{"compound": "orthorhombic ScPd₅Au₆", "space_group": "No. 71", "method": "r2SCAN", "absorption cross section per particle volume (C_abs/V) for a small sphere immersed in water, 400 to 700 nm [μm²/μm³]": 16, "absorption cross section per particle volume (C_abs/V) for a small sphere immersed in water, 700 to 1350 nm [μm²/μm³]": 5.6}
{"compound": "rhombohedral CsCrTe₂", "space_group": "No. 160", "method": "r2SCAN+rVV10 shifted to the HSE06 gap", "ordinary refractive index at 589 nm": 3.29, "refractive index nc at 589 nm": 3.48}